Calculated properties

LiBe4Al (F-43m, No. 216) by r2SCAN meta-GGA -> formation energy -0.05 eV/atom
Mn2FeCr3O8 (R-3m), temperature: 300 by r²SCAN+U (remark: without scattering by spins) -> lattice thermal conductivity in its best direction at 300 K by the Boltzmann equation in r2SCAN+U 26.19 W/(m K), mean lattice thermal conductivity with one isotope of each element at 300 K by the Boltzmann equation in r2SCAN+U 26.26 W/(m K), lattice thermal conductivity along a at 300 K by the Boltzmann equation in r2SCAN+U 26.15 W/(m K), lattice thermal conductivity along b at 300 K by the Boltzmann equation in r2SCAN+U 26.15 W/(m K), lattice thermal conductivity along c at 300 K by the Boltzmann equation in r2SCAN+U 26.19 W/(m K)
AgGeF6 (P-1, No. 2) by r²SCAN+rVV10 -> magnetic moment 0.00 μB/atom
AgSc5S8 (F-43m, No. 216) by HSE06 with spin-orbit coupling -> excess of the least direct gap over the band gap by HSE06 with spin-orbit coupling 0.00 eV, narrowing of HSE06's band gap by spin-orbit coupling 0.01 eV
Y3Si (Pnma), (010) surface by r2SCAN meta-GGA -> work function 2.86 eV
MAX-phase Ti2GaN by r2SCAN meta-GGA -> formation energy -1.33 eV/atom
CoPtO2 (R-3m) by r²SCAN+rVV10 -> volume 10.1 Å³/atom
α-anhydrous beryllium sulfate by diffusion Monte Carlo on cohesion (with LDA's fixed nodes, against r²SCAN) -> correction by diffusion Monte Carlo to the cohesive energy -0.13 eV per atom
VRe2O9 (Cmc21) by r²SCAN+rVV10 -> magnetic moment 0.00 μB/atom
Ba3AsP2 (P-62m) by r²SCAN+rVV10 -> calculated band gap 0.82 eV
MgAl2GeN4 (Pmn21), (230) surface by r2SCAN meta-GGA -> surface energy 2.14 J/m2
V6FeNi (Pm-3, No. 200) by r2SCAN meta-GGA -> shear modulus 108 GPa, Young's modulus 274 GPa
ordered MgSe0.2S0.8 (I4/mmm, No. 139) by r2SCAN meta-GGA -> shear modulus 55 GPa, Young's modulus 132 GPa
ScRuGe (P-62m, No. 189) by r²SCAN+rVV10 -> density 7.58 g/cm³, energy above competing phases -124 meV/atom, cohesive energy 5.85 eV/atom, states at Fermi level 0.27 per eV per atom
CaLa2CoO6 (R-3) by r²SCAN+rVV10 -> density 6.22 g/cm³, energy above competing phases 9 meV/atom, cohesive energy 6.19 eV/atom
BaCd (Cmcm, No. 63), spin-unpolarized by r2SCAN meta-GGA -> density 5.16 g/cm³, cohesive energy 1.87 eV/atom, states at Fermi level 0.828 per eV per atom